DFT results

r2SCAN+rVV10 run on rutile (titanium dioxide) (remark: doubtful: it includes the strain energy of another functional's geometry) finished: relative total energy (Pnma phase taken as zero) = -117.9 meV/atom
SevenNet-0+D3(BJ) (machine-learned potential) run on γ-magnesium orthosilicate finished: relative total energy (Pnma phase taken as zero) = 43.57 meV/atom
r2SCAN run on calcite calcium carbonate [R-3c] finished: relative total energy (Pnma phase taken as zero) = -12.71 meV/atom
LDA run on BiF3 [P63/mmc] (remark: doubtful: it includes the strain energy of another functional's geometry) finished: relative total energy (Pnma phase taken as zero) = 20.68 meV/atom
PET-OMat-S (machine-learned potential) run on cubic barium disilicide finished: relative total energy (Pnma phase taken as zero) = 43.65 meV/atom
LDA (VWN) run on NaCl-type tin selenide (remark: doubtful: it includes the strain energy of another functional's geometry) finished: relative total energy (Pnma phase taken as zero) = -9.27 meV/atom
WC run on cesium lead bromide [I4/mcm] (remark: doubtful: it includes the strain energy of another functional's geometry) finished: relative total energy (Pnma phase taken as zero) = 6.19 meV/atom
r2SCAN run on chromium phosphide [P6_3/mmc] (remark: doubtful: it includes the strain energy of another functional's geometry) finished: relative total energy (Pnma phase taken as zero) = 74.38 meV/atom
LDA run on germanium selenide [P6_3mc] finished: relative total energy (Pnma phase taken as zero) = 155.9 meV/atom
LDA run on germanium monosulfide [F-43m] (remark: doubtful: it includes the strain energy of another functional's geometry) finished: relative total energy (Pnma phase taken as zero) = 406.9 meV/atom
PET-OMat-S (machine-learned potential) run on cobalt monophosphide [P6_3/mmc] finished: relative total energy (Pnma phase taken as zero) = 96.84 meV/atom
r2SCAN run on MnAs [P63/mmc], started as P63/mmc (remark: doubtful: the reference from which the result counts may be unsound) finished: relative total energy (Pnma phase taken as zero) = 0.13 meV/atom
PBE+D3(BJ) run on calcium fluoride [P4_2/mnm] (remark: doubtful: it includes the strain energy of another functional's geometry) finished: relative total energy (Pnma phase taken as zero) = 22.95 meV/atom
PW91 run on platinum silicide [Fm-3m] (remark: doubtful: it includes the strain energy of another functional's geometry) finished: relative total energy (Pnma phase taken as zero) = 342.6 meV/atom
PET-MAD-S 1.6+D3(BJ) (machine-learned potential) run on BaI2 [P-62m] finished: relative total energy (Pnma phase taken as zero) = 0.75 meV/atom
LDA run on CaCo2O4 [Cmcm] finished: relative total energy (Pnma phase taken as zero) = 125.8 meV/atom
PBEsol run on indium oxide [Pbcn] (remark: doubtful: it includes the strain energy of another functional's geometry) finished: relative total energy (Pnma phase taken as zero) = -169.4 meV/atom
PBE run on zinc-blende tin monosulfide finished: relative total energy (Pnma phase taken as zero) = 279.0 meV/atom
PBE+D3(BJ) run on antimony sulfoiodide [Pnma], started as Pna21 finished: relative total energy (Pnma phase taken as zero) = 0.00 meV/atom
MACE-MPA-0+D3(BJ) (machine-learned potential) run on delta-HAlO2 [Pmn2_1] finished: relative total energy (Pnma phase taken as zero) = 17.78 meV/atom
PW91 run on CaCl2-type VO2 [Pnnm] (remark: doubtful: it includes the strain energy of another functional's geometry) finished: relative total energy (Pnma phase taken as zero) = 28.44 meV/atom
WC run on iridium monosilicide [Pm-3m] (remark: doubtful: it includes the strain energy of another functional's geometry) finished: relative total energy (Pnma phase taken as zero) = 401.4 meV/atom
PBEsol run on calcium hydride [P4_2/mnm] finished: relative total energy (Pnma phase taken as zero) = 157.5 meV/atom
LDA run on sodium antimonate [P4/mbm] (remark: doubtful: it includes the strain energy of another functional's geometry) finished: relative total energy (Pnma phase taken as zero) = 34.15 meV/atom
LDA run on tetragonal SrSnO3 [I4/mcm] (remark: doubtful: it includes the strain energy of another functional's geometry) finished: relative total energy (Pnma phase taken as zero) = 11.38 meV/atom
PBEsol run on titanium monosilicide [F-43m] (remark: doubtful: it includes the strain energy of another functional's geometry) finished: relative total energy (Pnma phase taken as zero) = 1527 meV/atom
LDA run on KTaO3 [Pm-3m], started as R3c finished: relative total energy (Pnma phase taken as zero) = -299.9 meV/atom
PBEsol run on anatase-type ZrO2 [I41/amd] (remark: doubtful: it includes the strain energy of another functional's geometry) finished: relative total energy (Pnma phase taken as zero) = -157.0 meV/atom
rSCAN run on ruthenium arsenide [P6_3mc] (remark: doubtful: it includes the strain energy of another functional's geometry) finished: relative total energy (Pnma phase taken as zero) = 414.9 meV/atom
LDA run on hexagonal mercuric oxide (remark: doubtful: it includes the strain energy of another functional's geometry) finished: relative total energy (Pnma phase taken as zero) = 2.85 meV/atom
PET-OMat-S (machine-learned potential) run on nickel monosilicide [Fm-3m] finished: relative total energy (Pnma phase taken as zero) = 511.2 meV/atom
PBE run on lead fluoride [Fm-3m], started as fluorite (remark: doubtful: it includes the strain energy of another functional's geometry) finished: relative total energy (Pnma phase taken as zero) = -25.87 meV/atom